rearranged form of amorphous SiO2 with F, one impact of a neutral 25 eV Ar atom, incident along the normal, on a line that passes 0.56 Å from F 1.4 Å below the top and 0.92 Å from Si 2.3 Å below the top, slab at 0 K | r2SCAN molecular dynamics (remark: not checked against measurements; one trajectory, not a mean; a learned potential made the glass) | exit angle of the reflected Ar (from the normal): 52 degrees | scattering angle of the reflected Ar (from its incident direction): 128 degrees
AlH(iPr-amd) adsorbed on Co(0001), iPr-amd: N,N'-diisopropylacetamidinate | rev-vdW-DF2 (remark: some starts fell apart, so it may be short-lived) | net Bader charge on the adsorbate: 0.19 e | work function change on adsorption (one adsorbate per 1.33 nm²): -1.07 eV | highest harmonic wavenumber of the adsorbate: 3055 cm-1
AlH2Cl(ads) → AlH2(ads) + Cl(ads) on CoAl(110) with mixed Al/Co termination | optB88-vdW//rev-vdW-DF2 (remark: the same calculation in rev-vdW-DF2 missed its lab check) | activation barrier from the adsorbed reactant: 0.82 eV | energy of the transition state relative to the gas-phase reactant: -2.52 eV
Pca2_1 ZrO2 (001) slab in vacuum (6 cation layers), polar axis c, with 1 × (3 O replaced by 2 N) on each face per 27 Å² cell, faces named by its polarization as cut | r2SCAN on r2SCAN+rVV10 geometries (remark: not checked against measurements; the film left that phase as it relaxed, and what it became depends on the search) | excess energy per surface area (mean of both faces, relative to the crystal and free NH3 and H2O at 0 K): 4.821 J/m² | energy relative to the bulk monoclinic (P21/c) phase and free NH3 and H2O at 0 K: 1388.7 meV per cation | vacuum level at the polarization's positive face minus that at its negative face: 0.52 eV
(benzene)(1,3-cyclohexadiene)ruthenium adsorbed on bare θ-TaN(0001), ending in Ta, not dissociated, surface concentration 1.12E14 cm-2 | r2SCAN+rVV10 (remark: the program warned about an electronic state; partly dissociated, with a bond stretched by over 18%; the surface is metastable, as it has a lower form) | net Bader charge on the adsorbate: -2.42 e | work function change on adsorption: -2.15 eV
aqueous [Ru(H2O)6]³⁺, octahedral, doublet | ωB97M-V/SMD//B3LYP-D4 with no outer waters | intrinsic atomic orbital charge on Ru: 1.47 e | mean intrinsic atomic orbital charge per water ligand: 0.26 e | intrinsic atomic orbital charge on the most positive H: 0.459 e | spin population on Ru: 0.92
rutile TiO2 with 1 Al for Ti and 1 interstitial H in 8 formula units, lowest arrangement found, (101) film clamped to the lattice of SnO2, space group P1 | HSE06 on r2SCAN+rVV10 geometries (remark: not checked against measurements; for one orientation of the dopants) | calculated band gap: 3.9 eV
sapphire (Al2O3), cobalt in an interstitial position, total spin moment of 2 μB in the +1 charge state and 1 μB in the 0 charge state | r2SCAN (remark: one charge is never the lowest (negative U); from an extrapolated curve; such barriers missed their lab check, and real ones can be far lower) | classical capture barrier from the configuration-coordinate curves (electron capture at charge +1): 0.38 eV | Marcus capture barrier (electron capture at charge +1): 0.35 eV | Marcus capture barrier (hole capture at charge 0): 1.58 eV
a-SiCN:H with 39 at.% H (modeled as Si36N22C28H54), reaction Si-N + H2O → Si-OH + H-N of one molecule with one Si-N bond, one representative 1.77 Å bond, attacked Si coordinated by 1 N and 3 C, leaving N by 3 Si at 113° and 119° to that bond | rev-vdW-DF2 on r2SCAN+rVV10 geometries (remark: the same calculation in r2SCAN+rVV10 missed its lab check on reaction energies; the glass is a bond-switching model) | reaction energy (from the free gas and the empty glass, negative if favourable): 0.41 eV
zinc-blende GaAs (F-43m, #216), palladium in an interstitial position | r2SCAN with HSE06 band edges (remark: a lower state may be missing; a further charge may be stable) | only stable charge: 0.00 e
3C-SiC, substitutional lead on the carbon site, electrically neutral | r2SCAN | on-site force constant of Pb (in any direction): 26.0 eV/Å²
monoclinic LaPt2Ge2 (P2_1/c, #14), crystal structure from r²SCAN, cell edges b, c, a in order of increasing length | r2SCAN with spin–orbit coupling + Boltzmann transport with a constant mean free path (remark: the same calculation in r2SCAN missed its lab check; so anisotropic that a polycrystal's value can lie far from the mean) | ordinary weak-field Hall coefficient at 295 K (negative if electron-like) (averaged over directions): -0.703 ×10⁻¹⁰ m³/C
aqueous-phase scission of the gallium–phosphorus bond in Ga(OH)2(H2O)-PH2 (a molecular model for GaP) by the OH⁻ ion, hydrolysis reaction, 6 additional explicit waters, etchant concentration 1 mol/L | r2SCAN-D4/SMD//B3LYP-D4 (remark: this method missed its lab check; the change with temperature is unreliable; the metal has fewer neighbors than in many solids, so may react far more easily than its film; the metal may hold too few waters; ωB97M-V's barriers on metals are below measured ones) | log10 of the Eyring rate per bond in s⁻¹ (80 °C, 1 mol/L of etchant): 0.8
HfSiO4 (I4_1/amd, #141), substitutional fluorine on the oxygen site, most stable geometry for each charge state | DD-r2SCAN (remark: a doubtful state; not checked against measurements) | lowest principal value of the elastic dipole (positive if it expands the crystal) (charge -1, Fermi level at the valence band top): 3.1 eV | middle principal value of the elastic dipole (positive if it expands the crystal) (charge -1, Fermi level at the valence band top): 4.7 eV | highest principal value of the elastic dipole (positive if it expands the crystal) (charge -1, Fermi level at the valence band top): 17.5 eV
InGaZnO4 (amorphous, low density, 5.53 g/cm³), Ga atom (bonded to 4 O; 3.87 Å from the defect) at an O vacancy (charge +2; the missing O was bonded to 1 In and 2 Ga; nearest metals In at 2.3 Å, Ga at 2.5 Å, Zn at 2.9 Å, Ga at 3.1 Å and Ga at 3.5 Å) | HSE06 on r2SCAN geometries (remark: such values missed their lab check; a learned potential made the glass) | quadrupole coupling C_Q of ⁷¹Ga: 12.2 MHz
amorphous GaZnO_x (Ga/Zn = 2/1), O atom (of a hydroxyl; neighbours Ga at 1.94 Å (which has 5 O), Ga at 2.01 Å (5 O); H at 0.983 Å; 0.98 Å from the defect) at interstitial H (charge +1; as a hydroxyl; nearest metals Ga at 2.4 Å, Ga at 2.5 Å, Zn at 2.8 Å, Zn at 2.9 Å and Zn at 3.3 Å) | LAK on r2SCAN geometries (remark: such values missed their lab check; a learned potential made the glass; includes a lasting rearrangement of the glass; the sign means little, as η is near 1) | quadrupole coupling C_Q of ¹⁷O: 5.76 MHz | field-gradient asymmetry η: 0.96